Computed values

Compound & Symmetry & Case & Method & Result \\
\hline
ZrIrZn intermetallic & Cmcm & - & r2SCAN, for its lowest face & surface energy 1.69 J m-2; work function 3.90 eV \\
scandium nitride Sc4N & C2/c & (110) surface & DFT-r2SCAN & vacuum work function 3.24 eV \\
ordered Mg0.75Zn0.25S & P-43m & - & r2SCAN+U, scaled to measurement & Eem(Mn²⁺) from r²SCAN+U 2.30 eV \\
ErPt5 & P6/mmm & (21-31) surface & DFT-r2SCAN & surface energy 1.57 J m-2 \\